Simulation summary

Crystal & System & Theory & Remark & In 3d binding energy relative to the average for indium in the defect-free film [eV] \\
\hline
amorphous InGaZnO4 & In atom (with a share of the trapped electrons; neighbours O at 2.13, 2.19, 2.20 and 2.51 Å; nearest metal Zn at 2.75 Å; 3.85 Å from the defect) at an O vacancy holding one H (charge -1; as H on metal; the missing O was bonded to 1 Ga and 2 Zn; nearest metals Ga at 1.7 Å, Zn at 1.9 Å, Zn at 2.1 Å, Ga at 3.2 Å and Ga at 3.6 Å) & HSE06 ΔSCF on r2SCAN geometries & not checked against measurements; a learned potential made the glass; it may ionize in a larger cell; metals trap two of the electrons, and in HSE06 such forms are almost never as stable as charge +1; without the cell's charged background, about 0.2 eV higher per unit of positive charge & -0.88 \\